{"compound": "ζ-V4C3", "system": "(11-20) slab, 7.2 Å thick", "method": "DFT-LDA", "remark": "doubtful: it includes the strain energy of another functional's geometry", "surface energy [J/m²]": 3.74}
{"compound": "Ta8Pt", "space_group": "I4/mmm", "system": "(100) surface, 4.8 Å film", "method": "HSE06 hybrid DFT", "remark": "doubtful: it includes the strain energy of another functional's geometry", "surface energy [J/m²]": 3.32}